Computed values

compound, symmetry, method, remark, result
ZnHfN2, I41/amd, r2SCAN, -, hole conductivity effective mass (directional harmonic mean) 0.572 m_0; E − E(P3m1) 61.05 meV/atom
Mg₂In₂O₅, R3m, PBEsol, doubtful, hole conductivity effective mass (directional harmonic mean) 3.327 m_0
PSe₂S₃F, P1, BEEF-vdW, doubtful: it relaxed to a cell whose proportions differ from the given one's by over 8%, hole conductivity effective mass (directional harmonic mean) 0.641 m_0
Pb₃Cd₂S₃Te₂, R3m, vdW-DF, -, hole conductivity effective mass (directional harmonic mean) 0.500 m_0
BeZnGe2N4, I-4, optPBE-vdW, -, hole conductivity effective mass (directional harmonic mean) 0.496 m_0
Ba₂Ga₂Al₂Se₇S, Cm, rev-vdW-DF2, doubtful, hole conductivity effective mass (directional harmonic mean) 0.637 m_0
ordered SrBr₁.₇₅Cl₀.₂₅, Pm, PBEsol, -, hole conductivity effective mass (directional harmonic mean) 1.311 m_0; Hill shear modulus 9.61 GPa; polycrystalline Young's modulus (Hill) 24.78 GPa; highest Gamma-point phonon wavenumber of the calculated cell 178.4 1/cm; formation energy referenced to the Pnma phases of SrBr₂ and SrCl₂ 2.496 meV/atom; Poisson's ratio ν_H in the Hill approximation 0.289
NaTl₂GaF₆, P3̄m1, r2SCAN, doubtful, hole conductivity effective mass (directional harmonic mean) 2.201 m_0
Mg₂Cd₄Se₃STe₂, P1, r2SCAN, -, hole conductivity effective mass (directional harmonic mean) 0.363 m_0; Hill shear modulus 15.47 GPa; polycrystalline Young's modulus (Hill) 41.89 GPa; highest Gamma-point phonon wavenumber of the calculated cell 324.4 1/cm; formation energy referenced to the Imm2 phases of MgCd₂S₂Te and MgCd₂Se₂Te 1.303 meV/atom; Poisson's ratio ν_H in the Hill approximation 0.354
BSiPN₄, R3, PBEsol+D3, -, hole conductivity effective mass (directional harmonic mean) 1.101 m_0; Hill shear modulus 79.43 GPa; polycrystalline Young's modulus (Hill) 210.9 GPa; elastic constant C11 434.0 GPa; elastic constant C12 111.5 GPa
MgZnHfO4, Imma, AK13, doubtful, hole conductivity effective mass (directional harmonic mean) 1.643 m_0
CdGe2Cl6, C2/m, r²SCAN+rVV10, doubtful, hole conductivity effective mass (directional harmonic mean) 1.570 m_0
SrPbF₆, R3̄m, PBEsol+U, doubtful, hole conductivity effective mass (directional harmonic mean) 2.834 m_0
CsKPdICl₃, Pm, HISS, doubtful, hole conductivity effective mass (directional harmonic mean) 1.552 m_0
ZnIn4P4S, R3m, PBEsol, -, hole conductivity effective mass (directional harmonic mean) 0.158 m_0; Hill shear modulus 31.32 GPa; polycrystalline Young's modulus (Hill) 81.25 GPa; elastic constant C11 115.4 GPa; elastic constant C12 45.98 GPa
Ca₃Zn₃BiAs₂H₃, R3, r2SCAN, -, hole conductivity effective mass (directional harmonic mean) 0.396 m_0
YAlO3, P63cm, r2SCAN, doubtful, hole conductivity effective mass (directional harmonic mean) 1.640 m_0
LiCuTe, F4̄3m, r2SCAN, -, hole conductivity effective mass (directional harmonic mean) 0.300 m_0
Cs₂ZnSi, Cmcm, HISS, -, hole conductivity effective mass (directional harmonic mean) 0.678 m_0; Hill shear modulus 4.16 GPa; polycrystalline Young's modulus (Hill) 11.35 GPa; Poisson's ratio ν_H in the Hill approximation 0.366; longitudinal wave speed c_L in a polycrystal 2.248 km s⁻¹; shear sound speed (polycrystalline) 1.034 km s⁻¹
Cd₂AlPO₂, Cmc2₁, PBEsol, doubtful, hole conductivity effective mass (directional harmonic mean) 0.804 m_0
Cs₂SrMgBr₆, Fm3̄m, r2SCAN, doubtful, hole conductivity effective mass (directional harmonic mean) 1.399 m_0
Al2Ga2SbAs3, Pmm2, MGGAC, -, hole conductivity effective mass (directional harmonic mean) 0.259 m_0
Ag₂CdSiSTe₃, Cm, r²SCAN+SOC, doubtful, hole conductivity effective mass (directional harmonic mean) 0.484 m_0
TiSiS4, I41/amd, PBEsol, -, hole conductivity effective mass (directional harmonic mean) 0.980 m_0; Hill shear modulus 45.96 GPa; polycrystalline Young's modulus (Hill) 118.3 GPa; elastic constant C11 151.2 GPa; elastic constant C12 38.01 GPa; elastic constant C13 57.48 GPa